First-principles data

- Σ5 (310)[001] symmetric tilt grain boundary in bcc Mo, tension along z (GB normal) at 0 K, εxx = εyy = 0, 26-site bicrystal, min. width 3.2 Å, inter-GB distance 13 Å, ENCUT = 450 eV, εzz referred to the pure bicrystal length, σzz > 0 for tension: r2SCAN meta-GGA (remark: not fully relaxed) σnn(ε = 15%) 19.9 GPa